Calculated properties

With DFT-r2SCAN, we obtain for the point defect Vac_O^{0} (site 2 of 4) in Ba3TaTi2O9 in P4/mmm (30-atom cell) a density of electronic states g(E) within roughly 0.4 eV on either side of the Fermi level of 0.320 states/eV per atom.
With r2SCAN+D4, we obtain for the point defect Vac_Al^{0} (next to 10 Al and 2 Cu) in Al2Cu in Pmmm (36-atom cell) a density of electronic states g(E) within roughly 0.4 eV on either side of the Fermi level of 0.310 states/eV per atom.
Calculations on the point defect B_C in V2CN in P4/mmm (1 in 8) with DFT (LDA) yield a density of electronic states g(E) within roughly 0.4 eV on either side of the Fermi level of 0.662 states/eV per atom.
With RPBE, we obtain for the point defect Ti_W in epsilon-W2C (16.7% Ti) a density of electronic states g(E) within roughly 0.4 eV on either side of the Fermi level of 0.442 states/eV per atom.
Calculations on the point defect Ti_Hf (next to 4 N and 2 O) in Hf5N5O2 in C2/m (1 in 15) with DFT-r2SCAN yield a density of electronic states g(E) within roughly 0.4 eV on either side of the Fermi level of 0.104 states/eV per atom.
Calculations on Ge3SiC in Cm with DFT (LDA) yield a density of electronic states g(E) within roughly 0.4 eV on either side of the Fermi level of 0.079 states/eV per atom and a mixing energy relative to Ge3Si2 and Ge3C2 in the Cm structure of 9.556 meV atom⁻¹.
With DFT-PBE, we obtain for CuPt-ordered In0.5Ga0.5Sb in R3m a density of electronic states g(E) within roughly 0.4 eV on either side of the Fermi level of 0.039 states/eV per atom.
With r2SCAN+D3(BJ)-ATM, we obtain for the point defect Vac_Mo^{0} in NbWMo in P3m1 (27-atom cell) a density of electronic states g(E) within roughly 0.4 eV on either side of the Fermi level of 0.612 states/eV per atom.
Calculations on Ge5C in P3m1 with DFT-PBEsol yield a density of electronic states g(E) within roughly 0.4 eV on either side of the Fermi level of 0.132 states/eV per atom.
Calculations on the point defect Ir_i^{0} in IrNi3Si4 in Pm (32-atom cell) with DFT-r2SCAN yield a density of electronic states g(E) within roughly 0.4 eV on either side of the Fermi level of 0.269 states/eV per atom.
Calculations on ordered PdSe0.25S1.75 in R3 with DFT-PBEsol (remark: doubtful: the average over energy may be far from the value at the Fermi level itself, and can even change the other way) yield a density of electronic states g(E) within roughly 0.4 eV on either side of the Fermi level of 0.546 states/eV per atom.
With DFT-r2SCAN, we obtain for LuThAl6 in P-6m2 a density of electronic states g(E) within roughly 0.4 eV on either side of the Fermi level of 0.287 states/eV per atom.
With DFT-r2SCAN, we obtain for the point defect O_i^{0} in CoNiSi4 in Fddd (24-atom cell) a density of electronic states g(E) within roughly 0.4 eV on either side of the Fermi level of 0.175 states/eV per atom.
Calculations on AlBNSb in P3m1 with TPSS yield a density of electronic states g(E) within roughly 0.4 eV on either side of the Fermi level of 0.114 states/eV per atom.
With DFT-PBEsol, we obtain for Co3PdSi4 in R3 a density of electronic states g(E) within roughly 0.4 eV on either side of the Fermi level of 0.362 states/eV per atom.
Calculations on the point defect Vac_Si^{0} in WSiC2 in R3m (28-atom cell) with DFT-PBE yield a density of electronic states g(E) within roughly 0.4 eV on either side of the Fermi level of 0.376 states/eV per atom.
Calculations on HfZr2Ti2N5 in C2/m with DFT-PBEsol yield a density of electronic states g(E) within roughly 0.4 eV on either side of the Fermi level of 0.372 states/eV per atom.
With DFT-PBEsol, we obtain for YRe2SiC in Cmcm a density of electronic states g(E) within roughly 0.4 eV on either side of the Fermi level of 0.484 states/eV per atom.
With DFT-PBE, we obtain for the point defect Vac_N^{0} in In3NPAs in P3m1 (24-atom cell) a density of electronic states g(E) within roughly 0.4 eV on either side of the Fermi level of 0.192 states/eV per atom.
With DFT-r2SCAN, we obtain for the point defect Si_Sb in LaFe4Sb12 in Im-3 (8.33% Si) (remark: doubtful) a density of electronic states g(E) within roughly 0.4 eV on either side of the Fermi level of 0.366 states/eV per atom and a spin polarization ratio near the Fermi energy of -70.10 %.
Calculations on the point defect Vac_Pt^{0} in LiPt in P-6m2 (36-atom cell) with DFT-PBE (remark: doubtful) yield a density of electronic states g(E) within roughly 0.4 eV on either side of the Fermi level of 0.355 states/eV per atom.
Calculations on a neutral Sb vacancy in rock-salt LaSb in Fm-3m (32-atom cell) with DFT-PBEsol yield a density of electronic states g(E) within roughly 0.4 eV on either side of the Fermi level of 0.326 states/eV per atom.
Calculations on α-Co in P63/mmc with DFT-PBEsol (remark: doubtful) yield a density of electronic states g(E) within roughly 0.4 eV on either side of the Fermi level of 0.979 states/eV per atom.
With DFT-PBE, we obtain for As substituting for Si in A15 V3Si in Pm-3n (12.5% As) (remark: doubtful) a density of electronic states g(E) within roughly 0.4 eV on either side of the Fermi level of 1.117 states/eV per atom.
With DFT-PBE, we obtain for Ge2C3Si3 in P3m1 a density of electronic states g(E) within roughly 0.4 eV on either side of the Fermi level of 0.145 states/eV per atom.
Calculations on Sn5Si4C3 in Cm with DFT-PBE (remark: doubtful) yield a density of electronic states g(E) within roughly 0.4 eV on either side of the Fermi level of 0.267 states/eV per atom.
With DFT-PBEsol, we obtain for the point defect As_P (6-fold site) in TiCrP in P-62m (11.1% As) a density of electronic states g(E) within roughly 0.4 eV on either side of the Fermi level of 0.623 states/eV per atom.
With DFT-r2SCAN, we obtain for Hf substituting for Ti (next to 3 Ge and 7 Si) in Ti2GeSi3 in C2 (1 in 12) a density of electronic states g(E) within roughly 0.4 eV on either side of the Fermi level of 0.332 states/eV per atom.
With DFT-PBEsol, we obtain for Ga substituting for Al in VAl in P4/mmm (25% Ga) a density of electronic states g(E) within roughly 0.4 eV on either side of the Fermi level of 0.729 states/eV per atom.
Calculations on the point defect Pb_Mg in Au3Mg2 in P-3m1 (25% Pb) with DFT-PBE yield a density of electronic states g(E) within roughly 0.4 eV on either side of the Fermi level of 0.345 states/eV per atom.
Calculations on TaWMoP3 in P3m1 with DFT-PBEsol yield a density of electronic states g(E) within roughly 0.4 eV on either side of the Fermi level of 0.403 states/eV per atom.
With DFT-r2SCAN, we obtain for P substituting for Se in rock-salt YSe in Fm-3m (6.25% P) a density of electronic states g(E) within roughly 0.4 eV on either side of the Fermi level of 0.486 states/eV per atom.